Computed values

At the PBEsol level, triclinic In6CPN (space group #2) shows a volume of 19.1 Å³/atom. At the HSE06 level, rhombohedral Hf2WAl3 (space group #166) shows a volume of 17.5 Å³/atom. According to HSE06, CdPb5S6 (space group C2/m) has a volume of 25.6 Å³/atom. According to PET-OMAD-S (machine-learned potential), tetragonal CuIn3P2S2 (space group #115) has a volume of 23.0 Å³/atom. According to rVV10, monoclinic In2SSe2 (space group #12) has a volume of 28.1 Å³/atom. At the PBEsol level, tetragonal RhPt4 (space group #87) shows a volume of 14.7 Å³/atom. At the MACE-MPA-0 (machine-learned potential) level, trigonal Sc2Zr3N4 (space group #164) shows a volume of 13.1 Å³/atom. At the PBEsol level, trigonal Ti2CoNi2Si4 (space group #156) shows a volume of 13.6 Å³/atom.